First-principles data

We ran HSE06 on B on C's site next to Be on Si's site in 4H-SiC in P63mc (remark: B_C–Be_Si(+2) can rearrange into a lower defect; B_C–Be_Si(+2) has rearranged away from the named sites; B_C–Be_Si can rearrange into a lower defect) and found that its (-1/+2) thermodynamic transition level above the valence band edge is 0.61 eV and its (-1/+2) thermodynamic transition level below the conduction band edge is 2.53 eV. When a Hᵢ center in chalcopyrite GaInP₂ in #122 is calculated with DD-RSH-CAM, the (-1/+1) thermodynamic transition level above the valence band edge is 1.39 eV and the (-1/+1) thermodynamic transition level below the conduction band edge is 0.64 eV. When a Hᵢ center in GaIn₃O₆ in #206 is calculated with HSE06, the (0/+1) thermodynamic transition level above the valence band edge is 2.72 eV and the (0/+1) thermodynamic transition level below the conduction band edge is 0.02 eV. We ran DD-RSH-CAM on Al on C's site in Mg2C in Fm-3m and found that its (+1/+2) thermodynamic transition level above the valence band edge is 0.48 eV, its (+1/+2) thermodynamic transition level below the conduction band edge is 1.06 eV, its (0/+1) thermodynamic transition level above the valence band edge is 0.83 eV, its (0/+1) thermodynamic transition level below the conduction band edge is 0.72 eV, its (-1/0) thermodynamic transition level above the valence band edge is 1.12 eV and its (-1/0) thermodynamic transition level below the conduction band edge is 0.43 eV. When a K_Ba center in In₂Ba₄Te₂Se₅ in #127 (site multiplicity 4, Wyckoff letter e, coordinates 0 0 0.29) is calculated with r2SCAN+rVV10 with HSE06 band edges (remark: further charges may be stable), the (-1/0) thermodynamic transition level above the valence band edge is 0.49 eV and the (-1/0) thermodynamic transition level below the conduction band edge is 2.18 eV. When an Yᵢ center in hexagonal delafossite CuYO₂ is calculated with HSE06, the (+2/+3) thermodynamic transition level above the valence band edge is 1.73 eV, the (+2/+3) thermodynamic transition level below the conduction band edge is 2.21 eV, the (+1/+2) thermodynamic transition level above the valence band edge is 2.18 eV, the (+1/+2) thermodynamic transition level below the conduction band edge is 1.77 eV, the (0/+1) thermodynamic transition level above the valence band edge is 2.51 eV and the (0/+1) thermodynamic transition level below the conduction band edge is 1.44 eV. We ran r2SCAN with HSE06 band edges on a V_O center in BaGaBO₃F₂ in #176 (remark: further charges may be stable) and found that its (0/+2) thermodynamic transition level above the valence band edge is 3.25 eV and its (0/+2) thermodynamic transition level below the conduction band edge is 3.96 eV. We ran r2SCAN with HSE06 band edges on a V_Nb center in Li₃NbO₄ (trilithium niobate) in #13 (remark: further charges may be stable) and found that its (-1/0) thermodynamic transition level above the valence band edge is 1.95 eV, its (-1/0) thermodynamic transition level below the conduction band edge is 3.53 eV, its (-2/-1) thermodynamic transition level above the valence band edge is 2.38 eV, its (-2/-1) thermodynamic transition level below the conduction band edge is 3.10 eV, its (-4/-2) thermodynamic transition level above the valence band edge is 3.12 eV and its (-4/-2) thermodynamic transition level below the conduction band edge is 2.35 eV. When a W_N center in WYN₃ in #15 (8f site at (0.13, 0.24, 0.15)) is calculated with r2SCAN with HSE06 band edges (remark: further charges may be stable), the (-3/-2) thermodynamic transition level above the valence band edge is 3.37 eV and the (-3/-2) thermodynamic transition level below the conduction band edge is 0.01 eV. When a Cl_O center in PdNa₂O₂ in #71 is calculated with HSE06, the (0/+1) thermodynamic transition level above the valence band edge is 2.14 eV and the (0/+1) thermodynamic transition level below the conduction band edge is 0.97 eV. We ran r2SCAN with HSE06 band edges on interstitial H in Ga3O3(PO4) in R3m and found that its (-1/+1) thermodynamic transition level above the valence band edge is 4.44 eV and its (-1/+1) thermodynamic transition level below the conduction band edge is 0.99 eV. We ran HSE06 on a Tl_Pb center in PbAgAsS₃ in #14 (remark: further charges may be stable) and found that its (-1/+1) thermodynamic transition level above the valence band edge is 0.35 eV and its (-1/+1) thermodynamic transition level below the conduction band edge is 1.74 eV. We ran DD-RSH-CAM on a Ruᵢ center in B-ditantalum pentoxide (remark: further charges may be stable) and found that its (+3/+4) thermodynamic transition level above the valence band edge is 2.28 eV, its (+3/+4) thermodynamic transition level below the conduction band edge is 3.43 eV, its (+2/+3) thermodynamic transition level above the valence band edge is 2.89 eV, its (+2/+3) thermodynamic transition level below the conduction band edge is 2.82 eV, its (+1/+2) thermodynamic transition level above the valence band edge is 4.79 eV and its (+1/+2) thermodynamic transition level below the conduction band edge is 0.92 eV. When a Hᵢ center in AlInSb₂ in #122 is calculated with r2SCAN+rVV10 with HSE06 band edges, the (-1/+1) thermodynamic transition level above the valence band edge is 0.51 eV and the (-1/+1) thermodynamic transition level below the conduction band edge is 0.82 eV. We ran HSE06 on a Hᵢ center in Ag₂LiPS₄ in #121 and found that its (-1/+1) thermodynamic transition level above the valence band edge is 1.39 eV and its (-1/+1) thermodynamic transition level below the conduction band edge is 1.37 eV. When the (F_O–W_Hf) defect complex in HfZrO₄ (hafnium zirconate) in #7 (ordered alloy) is calculated with r²SCAN (remark: some electrons of F_O–W_Hf(-2) may be the host's own), the (-2/-1) thermodynamic transition level above the valence band edge is 4.02 eV. We ran HSE06 on a V_Si center in La₄Si₂O₇Se₃ in #141 and found that its (-4/-2) thermodynamic transition level above the valence band edge is 1.35 eV and its (-4/-2) thermodynamic transition level below the conduction band edge is 1.98 eV. We ran r2SCAN+rVV10 with HSE06 band edges on a Sb_Te center in chalcopyrite silver aluminum ditelluride and found that its (-1/0) thermodynamic transition level above the valence band edge is 0.74 eV and its (-1/0) thermodynamic transition level below the conduction band edge is 1.38 eV. When a Hᵢ center in SnBeAsP in #24 is calculated with HSE06, the (-1/+1) thermodynamic transition level above the valence band edge is 0.93 eV and the (-1/+1) thermodynamic transition level below the conduction band edge is 0.44 eV. When a Cr_Nb center in NbLaCa₂O₆ in #7 is calculated with r2SCAN with HSE06 band edges, the (0/+1) thermodynamic transition level above the valence band edge is 1.48 eV and the (0/+1) thermodynamic transition level below the conduction band edge is 3.63 eV. When a V_Sm center in SmCsSiS₄ in #19 is calculated with HSE06 (remark: 4f levels left out), the (+1/+2) thermodynamic transition level above the valence band edge is 0.12 eV, the (+1/+2) thermodynamic transition level below the conduction band edge is 3.70 eV, the (-1/+1) thermodynamic transition level above the valence band edge is 1.07 eV, the (-1/+1) thermodynamic transition level below the conduction band edge is 2.75 eV, the (-3/-1) thermodynamic transition level above the valence band edge is 2.28 eV and the (-3/-1) thermodynamic transition level below the conduction band edge is 1.54 eV. We ran HSE06 on an As_S center in InSiS₃ in #12 (atomic position 4i: 0.43, 0, 0.74) (remark: further charges may be stable) and found that its (+1/+3) thermodynamic transition level above the valence band edge is 0.08 eV, its (+1/+3) thermodynamic transition level below the conduction band edge is 2.21 eV, its (-1/+1) thermodynamic transition level above the valence band edge is 0.83 eV and its (-1/+1) thermodynamic transition level below the conduction band edge is 1.46 eV. When an Al_Si center in SnBe₂SiAs₄ in #82 is calculated with r2SCAN with HSE06 band edges, the (-1/0) thermodynamic transition level above the valence band edge is 0.03 eV and the (-1/0) thermodynamic transition level below the conduction band edge is 1.28 eV. We ran PBE0 on the (Si_Hf–Ta_Hf) defect complex in HfO₂ (hafnium(IV) oxide) in #29 (remark: some electrons of Si_Hf–Ta_Hf(-6) may be the host's own; Si_Hf–Ta_Hf(-6) may not be converged; some electrons of Si_Hf–Ta_Hf(-7) may be the host's own; Si_Hf–Ta_Hf(-7) may not be converged; the host may rearrange around Si_Hf–Ta_Hf(-6)) and found that its (-7/-6) thermodynamic transition level above the valence band edge is 6.23 eV.